DFT results

LaAuIn5 in #123; DFT-LDA; V/N: 23.9 Å³ per atom
Ba2O8IBr3 in #5; SOGGA; electron effective mass m*: 0.68 m₀
CdHg3ZnS5 in #44, at 2 GPa; DFT (PBEsol); V/N: 23.2 Å³ per atom
NaLi2ScP2 in #164; PET-OMat-S (machine-learned potential); V/N: 17.0 Å³ per atom
InAlNSb in #156; TASK (remark: doubtful); electronic density of states near the Fermi level (within about 0.2 eV): 0.138 states/eV per atom
Ba2SrTeS2 in #8; PET-OMat-S (machine-learned potential); heat of formation: -1.94 eV/atom
PbSiCSn in #156; SCAN+rVV10; electronic density of states near the Fermi level (within about 0.2 eV): 0.297 states/eV per atom; mean Fermi velocity ⟨v_F⟩: 8.136 10⁵ m/s
Ba10CaLa in #139, +1% biaxial strain in the (100) plane; DFT (PBEsol); electronic density of states near the Fermi level (within about 0.4 eV): 1.527 states/eV per atom; strain energy E_s: 0.848 meV/atom; mean biaxial stress (tension positive): 0.243 GPa
AuZn2AlTe4 in #121; optPBE-vdW; V/N: 30.6 Å³ per atom
Na2PdClBr3 in #38; DFT (PBEsol); heat of formation: -1.17 eV/atom
BaPdTe in #216; LAK; hole effective mass (harmonic mean over directions): 0.301 m₀
V2Pd3 in #139; DFT-LDA; electronic density of states near the Fermi level (within about 0.2 eV): 0.967 states/eV per atom
In3GaBNP4 in #8; DFT-LDA (remark: doubtful: it includes the strain energy of another functional's geometry); ΔE_mix vs. Cm Ga4BNP4 and Cm In4BNP4: 6.879 meV/atom
AlIn3NP3 in #8; r2SCAN meta-GGA; density: 4.661 g/cm^3; mean nearest-neighbor separation: 2.257 angstrom; cell length a: 12.84 angstrom; length of lattice vector b: 3.949 angstrom; c lattice constant: 6.841 angstrom; lattice angle β of the conventional cell: 100.7 deg
In2GaP2Sb in I-4m2, at 2 GPa; HSEsol; calculated min. direct gap: 0.848 eV
W4Mo2C3Si3 in #156; DFT-LDA; electronic density of states near the Fermi level (within about 0.4 eV): 0.440 states/eV per atom